DFT results

SnSi$_{2}$CGe$_{2}$ (space group Imm2, orthorhombic) was studied in DFT (LDA), where its lowest ω$_{opt}$(Γ) (< 0 if imaginary) equals 104.0 cm-1. ordered Hf$_{0.5}$Ti$_{0.5}$GeSi (space group F222, orthorhombic) was studied in PET-OMat-S (machine-learned potential), where its lowest ω$_{opt}$(Γ) (< 0 if imaginary) equals 103.8 cm-1. Within DFT-PBEsol, CoCuAl (space group F-43m) is found to have a lowest ω$_{opt}$(Γ) (< 0 if imaginary) of 209.7 cm-1. La$_{2}$FeO$_{2}$S$_{2}$ (space group C2/m, monoclinic) was studied in PET-OMat-S (machine-learned potential), where its lowest ω$_{opt}$(Γ) (< 0 if imaginary) equals 87.63 cm-1. Within MACE-MPA-0+D3(BJ) (machine-learned potential), ordered InAs$_{0.6}$Sb$_{0.4}$ (space group R3m, rhombohedral) is found to have a lowest ω$_{opt}$(Γ) (< 0 if imaginary) of 24.01 cm-1. Within DFT-PBEsol, Fe$_{2}$CoPd (space group P4/mmm, tetragonal) is found to have a lowest ω$_{opt}$(Γ) (< 0 if imaginary) of 122.8 cm-1. Within MACE-MPA-0 (machine-learned potential), In2GaAsSb2 (space group Imm2) is found to have a lowest ω$_{opt}$(Γ) (< 0 if imaginary) of 47.36 cm-1. Ru$_{3}$Rh (space group Pmmn, orthorhombic) was studied in DFT-PBE, where its lowest ω$_{opt}$(Γ) (< 0 if imaginary) equals 110.4 cm-1. Within PET-OMAD-S+D3(BJ) (machine-learned potential), GaAlNP (space group P3m1) is found to have a lowest ω$_{opt}$(Γ) (< 0 if imaginary) of 110.2 cm-1. RuNiAl$_{6}$ (space group P$\bar{6}$m2, hexagonal) was studied in DFT (LDA), where its lowest ω$_{opt}$(Γ) (< 0 if imaginary) equals 98.64 cm-1. Within DFT-PBE, ordered WGe$_{0.5}$Si$_{1.5}$ (space group Amm2, orthorhombic) is found to have a lowest ω$_{opt}$(Γ) (< 0 if imaginary) of 134.2 cm-1. Nb2WCN2 (space group No. 38) was studied in SevenNet-l3i5 (machine-learned potential), where its lowest ω$_{opt}$(Γ) (< 0 if imaginary) equals 90.02 cm-1. Pb4SSeTe2 (space group C2/m) was studied in DFT-PBEsol, where its lowest ω$_{opt}$(Γ) (< 0 if imaginary) equals 37.74 cm-1. Hf$_{2}$W$_{2}$N$_{5}$ (space group C2/m, monoclinic) was studied in PET-OMat-S (machine-learned potential), where its lowest ω$_{opt}$(Γ) (< 0 if imaginary) equals 68.80 cm-1. ordered Cd$_{0.25}$Hg$_{0.25}$Zn$_{0.5}$S (space group Cm, monoclinic) was studied in DFT-PBEsol, where its lowest ω$_{opt}$(Γ) (< 0 if imaginary) equals 30.53 cm-1. Within MACE-MPA-0 (machine-learned potential), HfNiGeSi (space group Pmn2$_{1}$, orthorhombic) is found to have a lowest ω$_{opt}$(Γ) (< 0 if imaginary) of 54.93 cm-1. RuNi$_{2}$Si$_{6}$ (space group I4/mmm, tetragonal) was studied in DFT-PBE, where its lowest ω$_{opt}$(Γ) (< 0 if imaginary) equals 114.6 cm-1. SrCd$_{2}$PSb (space group P3m1, trigonal) was studied in DFT-PBEsol, where its lowest ω$_{opt}$(Γ) (< 0 if imaginary) equals 56.86 cm-1. Mo$_{2}$Re (space group Fmmm, orthorhombic) was studied in vdW-DF-cx, where its lowest ω$_{opt}$(Γ) (< 0 if imaginary) equals 106.7 cm-1. Sc3Al2N5 (space group C2/m) was studied in DFT-PBEsol, where its lowest ω$_{opt}$(Γ) (< 0 if imaginary) equals 159.4 cm-1. Within SevenNet-0+D3(BJ) (machine-learned potential), InAlO3 (space group C2/m) is found to have a lowest ω$_{opt}$(Γ) (< 0 if imaginary) of 73.08 cm-1. ordered Ga$_{0.5}$Al$_{0.5}$As$_{0.5}$Sb$_{0.5}$ (space group P3m1, trigonal) was studied in MACE-MPA-0 (machine-learned potential), where its lowest ω$_{opt}$(Γ) (< 0 if imaginary) equals 60.47 cm-1. HfTa$_{2}$C$_{3}$ (space group P$\bar{3}$m1, trigonal) was studied in PET-OMat-S (machine-learned potential), where its lowest ω$_{opt}$(Γ) (< 0 if imaginary) equals 102.1 cm-1. Pt3S2Se4 (space group C2/m) was studied in DFT-PBEsol, where its lowest ω$_{opt}$(Γ) (< 0 if imaginary) equals 97.43 cm-1. Within DFT-PBE, ordered AlP$_{0.75}$As$_{0.25}$ (space group R3m, rhombohedral) is found to have a lowest ω$_{opt}$(Γ) (< 0 if imaginary) of 70.16 cm-1. ordered In$_{0.4}$Ga$_{0.6}$As (space group C2, monoclinic) was studied in MACE-MPA-0 (machine-learned potential), where its lowest ω$_{opt}$(Γ) (< 0 if imaginary) equals 66.97 cm-1. InGaNAs (space group P3m1, trigonal) was studied in PET-OMat-S (machine-learned potential), where its lowest ω$_{opt}$(Γ) (< 0 if imaginary) equals 63.74 cm-1. BiSbSeTe$_{2}$ (space group R3m, rhombohedral) was studied in SevenNet-l3i5+D3(BJ) (machine-learned potential), where its lowest ω$_{opt}$(Γ) (< 0 if imaginary) equals 39.61 cm-1. Within DFT-PBE, CdAl2HfO6 (space group P-3m1) is found to have a lowest ω$_{opt}$(Γ) (< 0 if imaginary) of 74.20 cm-1 and an average electronic part of the relative permittivity of 4.289. Hg4ZnSeTe4 (space group R3m) was studied in Stillinger-Weber (force field), where its lowest ω$_{opt}$(Γ) (< 0 if imaginary) equals 22.33 cm-1. Y$_{2}$AlSnSi$_{2}$ (space group C2/m, monoclinic) was studied in revPBE, where its lowest ω$_{opt}$(Γ) (< 0 if imaginary) equals 95.67 cm-1. ZrSnS4 (space group P2/m) was studied in PET-OMat-S+D3(BJ) (machine-learned potential), where its lowest ω$_{opt}$(Γ) (< 0 if imaginary) equals 50.23 cm-1.